monoclinic HgIn2Se3Br2 (space group C2) | r²SCAN+rVV10 | modulus of rigidity 9 GPa | Young's modulus 25 GPa
orthorhombic CuPdO2 (space group Pmna) | r²SCAN+U | density 7.19 g/cm³ | decomposition energy (negative if stable) 22 meV per atom
trigonal HfTiMoC3 (space group P-3m1) | DFT (r2SCAN) | bulk modulus K 289 GPa
hexagonal TlInS2 (space group P6_3/mmc) | hybrid DFT (HSE06) | computed energy gap 1.29 eV [experimental value: TlInS2 (C2/c): band gap 2.2 eV (indirect)]
Lu3O4F (space group C2/c) | DFT (r2SCAN) | density 9.13 g/cm³ | decomposition energy (negative if stable) 189 meV per atom | crystal binding energy relative to isolated atoms 6.93 eV atom⁻¹
MgAl3 (space group Pm-3m) | DFT (r2SCAN) | formation enthalpy 0.01 eV atom⁻¹
cubic Laves phase LaMg2 | DFT-PBEsol | formation enthalpy -0.10 eV atom⁻¹
YNb3O6 (space group P6322) | DFT (r2SCAN) | formation enthalpy -2.99 eV atom⁻¹
Mg7NiO8 (space group P4/mmm) | r²SCAN+U with the gap of HSE06, with independent particles | thin-film extinction coefficient (k) at λ = 193 nm 0.15 | film refractive index at 193 nm 1.86
Ti3W4C7 (space group R-3m), spin-orbit: if heavy | Ziman's formula (on r²SCAN's electron-phonon coupling, with PBEsol's spin-orbit correction) | phonon-limited temperature coefficient of resistivity α (300 K) 0.498 % per K
ZnAl4As4S (space group R3m), temperature: 300 | hybrid DFT (HSE06) | HSE06 BTE lattice thermal conductivity κL in the best-conducting direction at 300 K 21.64 W/m·K | isotopically pure mean κL at 300 K (HSE06, BTE) 20.74 W/m·K | fractional four-phonon scattering rate Γ4/Γ_tot of heat-carrying phonons at 300 K from the HSE06 Boltzmann transport equation (BTE) 11.8 % | mean free path above which phonons carry half of the heat at 300 K (Boltzmann transport, HSE06) 166.5 nm | phonon thermal conductivity along a at 300 K from the BTE with HSE06 force constants 21.64 W/m·K | phononic thermal conductivity κph parallel to the crystallographic b axis at 300 K from the BTE at the HSE06 level 21.64 W/m·K
GeWO4 (space group Pna21) | r²SCANh | ion-clamped dielectric constant 5.67 | lowest optical phonon frequency at Γ 50 cm⁻¹ | highest Γ-point phonon frequency including LO–TO splitting 1015 cm⁻¹
PbSc2O4 (space group Pnma) | B3LYP (remark: without LO-TO splitting) | maximum zone-center phonon frequency (no LO-TO splitting) 617 cm⁻¹
monoclinic Tm3S4 (space group C2/m) | r²SCAN+rVV10 | atomic volume 22.6 Å^3/atom
orthorhombic CuSeO3 (space group Pbca), temperature: 300 | r²SCAN+U (remark: without scattering by spins) | r2SCAN+U Boltzmann-transport lattice thermal conductivity κl along the highest-κ direction at 300 K 5.97 W/m·K | directionally averaged isotopically pure lattice thermal conductivity κ_lat at 300 K from the Boltzmann transport equation with r²SCAN+U 4.17 W/m·K | κph,a (300 K, r2SCAN+U BTE) 1.83 W/m·K | b-axis lattice thermal conductivity κl at T = 300 K from Boltzmann transport theory at the r²SCAN+U level 5.97 W/m·K | c-axis lattice thermal conductivity at 300 K from the Boltzmann transport equation with r2SCAN+U 4.55 W/m·K
Pd2CuGa (space group I4/mmm), (100) surface | DFT-PBEsol | work function φ 4.66 eV